Calculated properties

[r2SCAN meta-GGA] Sr4RhCu3 [Pmm2]: shear modulus G = 16.5 GPa, Young's modulus (Y) = 42.1 GPa, lateral contraction ratio ν = 0.28, density = 4.85 g cm⁻³, bulk modulus −V(∂P/∂V) = 31.2 GPa, universal anisotropy factor AU = 0.65
[r2SCAN meta-GGA] AlCCrV [#186]: shear modulus G = 134 GPa, Young's modulus (Y) = 314 GPa, lateral contraction ratio ν = 0.17, density = 5.05 g cm⁻³, bulk modulus −V(∂P/∂V) = 159 GPa, universal anisotropy factor AU = 0.01 [experiment: AlCCrV (MAX 211, P63/mmc): bulk modulus 219 GPa (anvil cell compression)]
[r2SCAN+U] CoMn2O24P6V3 [#1]: shear modulus G = 53.6 GPa, Young's modulus (Y) = 142 GPa, lateral contraction ratio ν = 0.32, density = 3.39 g cm⁻³, bulk modulus −V(∂P/∂V) = 133 GPa, universal anisotropy factor AU = 0.23
[r2SCAN meta-GGA] Fe3S4Tl2 [#72]: shear modulus G = 17.7 GPa, Young's modulus (Y) = 46.6 GPa, lateral contraction ratio ν = 0.31, density = 6.02 g cm⁻³, bulk modulus −V(∂P/∂V) = 41.8 GPa, universal anisotropy factor AU = 0.12 [experiment: density 6.15 g/cm³ (Cs2Mn3S4 type, X-ray density, X-ray diffraction)]
[r2SCAN meta-GGA] Co2IrZr3 [#65]: shear modulus G = 64.5 GPa, Young's modulus (Y) = 170 GPa, lateral contraction ratio ν = 0.32, density = 9.47 g cm⁻³, bulk modulus −V(∂P/∂V) = 157 GPa, universal anisotropy factor AU = 0.12
[r2SCAN+rVV10] C14H32I4P2Se2 [#2]: shear modulus G = 5.5 GPa, Young's modulus (Y) = 14.0 GPa, lateral contraction ratio ν = 0.28, density = 2.44 g cm⁻³, bulk modulus −V(∂P/∂V) = 10.2 GPa, universal anisotropy factor AU = 1.1
[r2SCAN meta-GGA] Ta4Nb3W2 [C2/m]: shear modulus G = 57.4 GPa, Young's modulus (Y) = 158 GPa, lateral contraction ratio ν = 0.38, density = 14.5 g cm⁻³, bulk modulus −V(∂P/∂V) = 213 GPa, universal anisotropy factor AU = 0.14
[r2SCAN meta-GGA] GaSi23 [Pm-3n]: shear modulus G = 50.4 GPa, Young's modulus (Y) = 126 GPa, lateral contraction ratio ν = 0.25, density = 2.25 g cm⁻³, bulk modulus −V(∂P/∂V) = 82.9 GPa, universal anisotropy factor AU = 0.03
[r2SCAN meta-GGA] Cu2GeS4Sr [#154]: shear modulus G = 33.0 GPa, Young's modulus (Y) = 84.6 GPa, lateral contraction ratio ν = 0.28, density = 4.17 g cm⁻³, bulk modulus −V(∂P/∂V) = 64.7 GPa, universal anisotropy factor AU = 0.01 [experiment: Cu2GeS4Sr (trigonal): density 4.12 g/cm³ (from lattice parameters, X-ray)]
[r2SCAN meta-GGA] V2WMo [F-43m]: shear modulus G = 63.9 GPa, Young's modulus (Y) = 176 GPa, lateral contraction ratio ν = 0.38, density = 10.9 g cm⁻³, bulk modulus −V(∂P/∂V) = 245 GPa, universal anisotropy factor AU = 0.91
[r2SCAN meta-GGA] Pd3Ti2Zn [#99]: shear modulus G = 45.1 GPa, Young's modulus (Y) = 124 GPa, lateral contraction ratio ν = 0.38, density = 8.82 g cm⁻³, bulk modulus −V(∂P/∂V) = 166 GPa, universal anisotropy factor AU = 8.2
[r2SCAN meta-GGA] GeInO6Ta [#163]: shear modulus G = 85.4 GPa, Young's modulus (Y) = 222 GPa, lateral contraction ratio ν = 0.30, density = 7.55 g cm⁻³, bulk modulus −V(∂P/∂V) = 180 GPa, universal anisotropy factor AU = 0.23
[r2SCAN meta-GGA] CuY3Zn3 [#12]: shear modulus G = 27.9 GPa, Young's modulus (Y) = 73.8 GPa, lateral contraction ratio ν = 0.32, density = 5.83 g cm⁻³, bulk modulus −V(∂P/∂V) = 69.4 GPa, universal anisotropy factor AU = 0.49
[r2SCAN meta-GGA] BaRhPdAl5 [Imm2]: shear modulus G = 43.5 GPa, Young's modulus (Y) = 107 GPa, lateral contraction ratio ν = 0.23, density = 5.05 g cm⁻³, bulk modulus −V(∂P/∂V) = 62.4 GPa, universal anisotropy factor AU = 0.44
[r2SCAN+rVV10] GaO3Sb [#148]: shear modulus G = 29.1 GPa, Young's modulus (Y) = 71.9 GPa, lateral contraction ratio ν = 0.24, density = 5.43 g cm⁻³, bulk modulus −V(∂P/∂V) = 24.3 GPa, universal anisotropy factor AU = 7.4
[r2SCAN meta-GGA] BiO4Pa [#141]: shear modulus G = 63.9 GPa, Young's modulus (Y) = 173 GPa, lateral contraction ratio ν = 0.35, density = 10.2 g cm⁻³, bulk modulus −V(∂P/∂V) = 196 GPa, universal anisotropy factor AU = 1.4
[r2SCAN meta-GGA] Au2BaO8Sr4 [#139]: shear modulus G = 38.4 GPa, Young's modulus (Y) = 102 GPa, lateral contraction ratio ν = 0.33, density = 7.16 g cm⁻³, bulk modulus −V(∂P/∂V) = 98.5 GPa, universal anisotropy factor AU = 2.3
[r2SCAN meta-GGA] CoMg2Sc2 [#139]: shear modulus G = 42.7 GPa, Young's modulus (Y) = 103 GPa, lateral contraction ratio ν = 0.21, density = 3.25 g cm⁻³, bulk modulus −V(∂P/∂V) = 58.8 GPa, universal anisotropy factor AU = 0.87
[r2SCAN+rVV10] C5H6O6U [P21/c]: shear modulus G = 9.9 GPa, Young's modulus (Y) = 25.6 GPa, lateral contraction ratio ν = 0.30, density = 3.53 g cm⁻³, bulk modulus −V(∂P/∂V) = 16.1 GPa, universal anisotropy factor AU = 5.5
[r2SCAN meta-GGA] Rh3Si2Y [#74]: shear modulus G = 103 GPa, Young's modulus (Y) = 262 GPa, lateral contraction ratio ν = 0.27, density = 7.99 g cm⁻³, bulk modulus −V(∂P/∂V) = 186 GPa, universal anisotropy factor AU = 0.16
[r2SCAN meta-GGA] Ru3V2Zn [#123]: shear modulus G = 114 GPa, Young's modulus (Y) = 295 GPa, lateral contraction ratio ν = 0.29, density = 9.74 g cm⁻³, bulk modulus −V(∂P/∂V) = 239 GPa, universal anisotropy factor AU = 0.06
[r2SCAN meta-GGA] MnSc5 [#12]: shear modulus G = 33.6 GPa, Young's modulus (Y) = 84.3 GPa, lateral contraction ratio ν = 0.25, density = 3.35 g cm⁻³, bulk modulus −V(∂P/∂V) = 57.1 GPa, universal anisotropy factor AU = 0.98
[r2SCAN meta-GGA] Au2Pd3Zr2 [#12]: shear modulus G = 62.0 GPa, Young's modulus (Y) = 166 GPa, lateral contraction ratio ν = 0.34, density = 12.4 g cm⁻³, bulk modulus −V(∂P/∂V) = 171 GPa, universal anisotropy factor AU = 0.83
[r2SCAN meta-GGA] Au2MnNb [#123]: shear modulus G = 56.0 GPa, Young's modulus (Y) = 150 GPa, lateral contraction ratio ν = 0.34, density = 13.4 g cm⁻³, bulk modulus −V(∂P/∂V) = 151 GPa, universal anisotropy factor AU = 0.82
[r2SCAN meta-GGA] rhombohedral Al4C3: shear modulus G = 124 GPa, Young's modulus (Y) = 300 GPa, lateral contraction ratio ν = 0.21, density = 2.98 g cm⁻³, bulk modulus −V(∂P/∂V) = 171 GPa, universal anisotropy factor AU = 0.20 [experiment: density 2.95 g/cm³ (hexagonal, 298 K), bulk modulus 233 GPa]
[r2SCAN meta-GGA] Ca8Y [#139]: shear modulus G = 8.9 GPa, Young's modulus (Y) = 23.3 GPa, lateral contraction ratio ν = 0.30, density = 1.81 g cm⁻³, bulk modulus −V(∂P/∂V) = 19.8 GPa, universal anisotropy factor AU = 4.3
[r2SCAN meta-GGA] Pt2Sn3 [#194]: shear modulus G = 35.3 GPa, Young's modulus (Y) = 96.4 GPa, lateral contraction ratio ν = 0.37, density = 11.5 g cm⁻³, bulk modulus −V(∂P/∂V) = 119 GPa, universal anisotropy factor AU = 0.48
[r2SCAN meta-GGA] Mg3Sc3Y [#176]: shear modulus G = 23.9 GPa, Young's modulus (Y) = 61.3 GPa, lateral contraction ratio ν = 0.28, density = 2.80 g cm⁻³, bulk modulus −V(∂P/∂V) = 47.3 GPa, universal anisotropy factor AU = 0.33
[r2SCAN meta-GGA] Ca3Pt3Cu [Cmcm]: shear modulus G = 31.3 GPa, Young's modulus (Y) = 83.3 GPa, lateral contraction ratio ν = 0.33, density = 8.56 g cm⁻³, bulk modulus −V(∂P/∂V) = 81.0 GPa, universal anisotropy factor AU = 0.11
[r2SCAN meta-GGA] Pt2Sc3Zn [#164]: shear modulus G = 44.6 GPa, Young's modulus (Y) = 120 GPa, lateral contraction ratio ν = 0.34, density = 9.14 g cm⁻³, bulk modulus −V(∂P/∂V) = 125 GPa, universal anisotropy factor AU = 0.51
[r2SCAN meta-GGA] InPd2Zn [#123]: shear modulus G = 30.2 GPa, Young's modulus (Y) = 84.7 GPa, lateral contraction ratio ν = 0.40, density = 10.4 g cm⁻³, bulk modulus −V(∂P/∂V) = 145 GPa, universal anisotropy factor AU = 6.7
[r2SCAN meta-GGA] As8Au3Ni [#148]: shear modulus G = 47.3 GPa, Young's modulus (Y) = 124 GPa, lateral contraction ratio ν = 0.31, density = 9.05 g cm⁻³, bulk modulus −V(∂P/∂V) = 107 GPa, universal anisotropy factor AU = 0.38